Simulation summary

When orthorhombic HfSi2O6 [C222] (-0.8% biaxial strain in the (100) plane) is calculated with PBE (remark: doubtful), the hole mass (harmonic mean over directions) is 2.316 m_e.
We ran MACE-MPA-0 (machine-learned potential) on rhombohedral KLiBi2O6 [R3] and found that its shear modulus (Hill average) is 37.12 GPa, its Young's modulus (Hill average) is 93.01 GPa, its elastic constant C11 is 120.7 GPa, its elastic constant C12 is 42.68 GPa, its elastic constant C13 is 33.53 GPa and its elastic constant C33 is 106.2 GPa.
When orthorhombic Mn2FePd3 [Pmmm] is calculated with PBE (remark: not the ground state), the magnetic moment is 1.9 μB per atom.
When GeSiC2 [R3m] is calculated with r²SCAN, the volume is 11 Å³ per atom.
We ran PET-OMat-S (machine-learned potential) on hexagonal AgCuN [P6_3/mmc] and found that its elastic constant C11 is 120.9 GPa, its elastic constant C12 is 272.2 GPa, its elastic constant C13 is 69.32 GPa, its elastic constant C33 is 106.4 GPa and its elastic constant C44 is 7.10 GPa.
When a two-dimensional (2D) nanosheet of In2SeS is calculated with PBEsol (remark: doubtful), the electron affinity is 3.8 eV.
We ran LDA on monoclinic Fe7Ni [C2/m] (-2% biaxial strain in the (001) plane) and found that its volume is 10 Å³ per atom.
When hexagonal WCrP2I2 [P-6m2] (on the lattice of WMoP2I2) is calculated with PBE (remark: doubtful), the calculated band gap is 0.0 eV.
We ran r²SCAN on orthorhombic TiCoNi2Al2 [Amm2] (at 8 GPa) and found that its calculated band gap is 0.0 eV.
We ran r²SCAN on rhombohedral CdZnSeTe [R3m] (+1.5% uniaxial strain along [1-100]) and found that its energy relative to the unstrained cell is 1.046 meV/atom and its uniaxial stress, positive in tension is 0.856 GPa.
When karrooite (MgTi2O5) [Cmcm] (+2% biaxial strain in the (100) plane, other dimensions held) is calculated with GFN1-xTB (tight binding) (remark: doubtful), the electron effective mass is 2.34 electron masses.
We ran HSE06 on orthorhombic GaSBr [Pmmn] and found that its calculated smallest direct gap is 2.379 eV.